PET-OMat-S (machine-learned potential) gives trigonal NbWVO9 (P3m1) an elastic constant C11 of 186.2 GPa, an elastic constant C12 of 127.4 GPa, an elastic constant C13 of 114.1 GPa, an elastic constant C33 of 192.7 GPa and an elastic constant C44 of 2.16 GPa.
EAM (force field) predicts that cubic TaPtCuAl (F-43m) has an elastic constant C11 of 99.01 GPa, an elastic constant C12 of 124.6 GPa and an elastic constant C44 of 46.18 GPa.
PET-OMat-S (machine-learned potential) gives tetragonal LaPtAu2 (I4/mmm) an elastic constant C11 of 106.1 GPa, an elastic constant C12 of 102.2 GPa, an elastic constant C13 of 84.26 GPa, an elastic constant C33 of 121.8 GPa and an elastic constant C44 of 15.63 GPa.
SevenNet-l3i5 (machine-learned potential) predicts that tetragonal PdNiIn (P4/nmm) (remark: doubtful: the cell is unstable against strain in DFT) has an elastic constant C11 of 126.7 GPa, an elastic constant C12 of 104.5 GPa, an elastic constant C13 of 79.56 GPa, an elastic constant C33 of 133.6 GPa and an elastic constant C44 of -51.91 GPa.
MACE-MPA-0 (machine-learned potential) predicts that cubic VMnGa2 (F-43m) (remark: doubtful: the cell is unstable against strain in DFT) has an elastic constant C11 of 49.93 GPa, an elastic constant C12 of 102.6 GPa and an elastic constant C44 of 11.51 GPa.
SevenNet-0 (machine-learned potential) gives tetragonal CoAuP (P4/nmm) (remark: doubtful: the cell is unstable against strain in DFT) an elastic constant C11 of 148.9 GPa, an elastic constant C12 of 126.9 GPa, an elastic constant C13 of 145.4 GPa, an elastic constant C33 of 279.4 GPa and an elastic constant C44 of -3.77 GPa.
PET-MAD-S 1.6 (machine-learned potential) gives rhombohedral Pb3Ge2S3Se2 (R3m) (remark: doubtful: the cell is unstable against strain in DFT) an elastic constant C11 of 85.28 GPa, an elastic constant C12 of 26.31 GPa, an elastic constant C13 of 29.01 GPa, an elastic constant C33 of 44.40 GPa and an elastic constant C44 of 1.01 GPa.
PET-MAD-S 1.6 (machine-learned potential) predicts that cubic Li3VTe4 (P-43m) has an elastic constant C11 of 21.50 GPa, an elastic constant C12 of 0.63 GPa and an elastic constant C44 of -0.13 GPa.